Computed values

Formula & Case & Theory & Remark & Result \\
\hline
V_O–2H complex near the interface of a-HfO$_2$ on a-InGaZn$_4$O$_7$ & z = 0.2 Å into amorphous HfO$_2$, with z = 0 at interface 1 & DFT-r2SCAN & one site in one model; the passivant doesn't stay bonded at the defect; the defect moves or rebonds away from this site; this method missed its lab check & O-H bond length, charge state +4 0.978 Å; harmonic O-H stretch wavenumber, charge state +4 3523 cm⁻¹; O-H stretching-mode wavenumber including anharmonicity, charge state +4 3306 cm⁻¹; harmonic ν(O-D) at q = +4 2565 cm⁻¹; anharmonic ν(O-D), q = +4 2450 cm⁻¹ \\
an O vacancy with added H near the interface of amorphous SiO2 on amorphous InGaZnO4 (model 2) & 0.4 Å into the amorphous SiO2 from interface 1 & DFT-r2SCAN & one site in one model; the passivant doesn't stay bonded at the defect; its depth differs with its charge; this method missed its lab check & O-H bond length, charge state +3 0.982 Å; harmonic O-H stretch wavenumber, charge state +3 3382 cm⁻¹; O-H stretching-mode wavenumber including anharmonicity, charge state +3 3103 cm⁻¹; harmonic ν(O-D) at q = +3 2462 cm⁻¹; anharmonic ν(O-D), q = +3 2315 cm⁻¹ \\
V_O–2H complex near the interface of a-Al$_2$O$_3$ on a-InGaZnO$_4$ & z = 5.1 Å into amorphous Al$_2$O$_3$, with z = 0 at interface 1 & DFT-r2SCAN & one site in one model; the passivant doesn't stay bonded at the defect; this method missed its lab check & O-H bond length, charge state +4 0.972 Å; harmonic O-H stretch wavenumber, charge state +4 3660 cm⁻¹; O-H stretching-mode wavenumber including anharmonicity, charge state +4 3483 cm⁻¹; harmonic ν(O-D) at q = +4 2665 cm⁻¹; anharmonic ν(O-D), q = +4 2570 cm⁻¹ \\
gaseous Hacac & name: acetylacetone (enol) & ωB97X-D3(BJ) & - & O-H bond distance 1.008 Å \\
an O vacancy with added 2 H near the interface of amorphous HfO2 on amorphous InGaZnO4 & 0.8 Å into the amorphous InGaZnO4 from interface 1 & DFT-r2SCAN & one site in one model; the passivant doesn't stay bonded at the defect; this method missed its lab check & O-H bond length, charge state +4 0.983 Å; harmonic O-H stretch wavenumber, charge state +4 3376 cm⁻¹; O-H stretching-mode wavenumber including anharmonicity, charge state +4 3084 cm⁻¹; harmonic ν(O-D) at q = +4 2458 cm⁻¹; anharmonic ν(O-D), q = +4 2305 cm⁻¹ \\
gaseous Hhfac⁺ & doublet, cation of: hexafluoroacetylacetone (enol) & ωB97X-D3(BJ) & - & O-H bond distance 1.036 Å; C-H bond distance 1.096 Å \\
an In vacancy with added H near the interface of amorphous Al2O3 on amorphous In3GaZn2O8 & 2.3 Å into the amorphous In3GaZn2O8 from interface 1 & DFT-r2SCAN & one site in one model; the passivant doesn't stay bonded at the defect; this method missed its lab check & O-H bond length, charge state +1 0.980 Å; harmonic O-H stretch wavenumber, charge state +1 3447 cm⁻¹; O-H stretching-mode wavenumber including anharmonicity, charge state +1 3191 cm⁻¹; harmonic ν(O-D) at q = +1 2509 cm⁻¹; anharmonic ν(O-D), q = +1 2374 cm⁻¹ \\
defect complex of Sn_In and H near the interface of amorphous HfO$_2$ on amorphous In$_3$GaZn$_2$O$_8$ & z = 3.1 Å into amorphous In$_3$GaZn$_2$O$_8$, with z = 0 at interface 1 & DFT-r2SCAN & one site in one model; this method missed its lab check & O-H bond length, charge state +2 0.981 Å; harmonic O-H stretch wavenumber, charge state +2 3447 cm⁻¹; O-H stretching-mode wavenumber including anharmonicity, charge state +2 3192 cm⁻¹; harmonic ν(O-D) at q = +2 2509 cm⁻¹; anharmonic ν(O-D), q = +2 2375 cm⁻¹ \\
V_O–2H complex near the interface of a-HfO$_2$ on a-InGa$_3$Zn$_2$O$_8$ & z = 0.2 Å into amorphous HfO$_2$, with z = 0 at interface 1 & DFT-r2SCAN & one site in one model; the passivant doesn't stay bonded at the defect; this method missed its lab check & O-H bond length, charge state +4 1.003 Å; harmonic O-H stretch wavenumber, charge state +4 2893 cm⁻¹; O-H stretching-mode wavenumber including anharmonicity, charge state +4 2401 cm⁻¹; harmonic ν(O-D) at q = +4 2106 cm⁻¹; anharmonic ν(O-D), q = +4 1854 cm⁻¹ \\
a Si dangling bond (backed by two Si and one O) with added OH near the interface of HfO2 on Si(001) & 0.5 Å into the Si from interface 1, the upper (001) face of Si against HfO2 & DFT-r2SCAN & one site in one model; this method missed its lab check & O-H bond length, charge state 0 0.975 Å; harmonic O-H stretch wavenumber, charge state 0 3542 cm⁻¹; O-H stretching-mode wavenumber including anharmonicity, charge state 0 3303 cm⁻¹; harmonic ν(O-D) at q = 0 2579 cm⁻¹; anharmonic ν(O-D), q = 0 2453 cm⁻¹ \\
defect complex of Mg_Ga and H near the interface of amorphous Al$_2$O$_3$ on amorphous InGa$_3$Zn$_2$O$_8$ & z = 2.3 Å into amorphous InGa$_3$Zn$_2$O$_8$, with z = 0 at interface 1 & DFT-r2SCAN & one site in one model; this method missed its lab check & O-H bond length, charge state 0 0.973 Å; harmonic O-H stretch wavenumber, charge state 0 3594 cm⁻¹; O-H stretching-mode wavenumber including anharmonicity, charge state 0 3386 cm⁻¹; harmonic ν(O-D) at q = 0 2617 cm⁻¹; anharmonic ν(O-D), q = 0 2506 cm⁻¹ \\
vacant O site with hydrogen introduced, located close to where amorphous Al$_2$O$_3$ meets the (001) face of bixbyite In$_2$O$_3$ & z = 0.1 Å into amorphous Al$_2$O$_3$, with z = 0 at interface 1 & DFT-r2SCAN & one site in one model; the passivant doesn't stay bonded at the defect; this method missed its lab check & O-H bond length, charge state +3 0.990 Å; harmonic O-H stretch wavenumber, charge state +3 3166 cm⁻¹; O-H stretching-mode wavenumber including anharmonicity, charge state +3 2807 cm⁻¹; harmonic ν(O-D) at q = +3 2305 cm⁻¹; anharmonic ν(O-D), q = +3 2118 cm⁻¹ \\
a Si dangling bond (backed by two Si and one Ge) with added OH near the interface of HfO2/SiO2 on Si0.75Ge0.25(001) strained to Si & 0.5 Å into the Si0.75Ge0.25 from interface 1, the upper (001) face of Si0.75Ge0.25 against SiO2 & DFT-r2SCAN & one site in one model; this method missed its lab check & O-H bond length, charge state 0 0.962 Å; harmonic O-H stretch wavenumber, charge state 0 3799 cm⁻¹; O-H stretching-mode wavenumber including anharmonicity, charge state 0 3623 cm⁻¹; harmonic ν(O-D) at q = 0 2765 cm⁻¹; anharmonic ν(O-D), q = 0 2672 cm⁻¹ \\